Calculated properties

Crystal, Space group, Functional, Remark, ΔEf [eV/atom]
SrPtZn, Pnma, r2SCAN+SOC, -, -0.7
Ga6N3P2As, C222, rVV10, doubtful: it includes the strain energy of another functional's geometry, -0.3
GaAl7P4As4, Cm, PBEsol, -, -0.5
Cs2NH5, Cm, BLYP+D3(BJ), doubtful: it relaxed to a cell whose proportions differ from the given one's by over 8%, -0.5
YAu5, F-43m, LDA, doubtful: it includes the strain energy of another functional's geometry, -0.4
Y3Rh2NiIn3, P-62m, LDA, doubtful: it includes the strain energy of another functional's geometry, -0.7
Cs5CuBi2, R-3m, PBEsol, -, -0.3
NiZrGeAs, P4/nmm, PBEsol, -, -0.8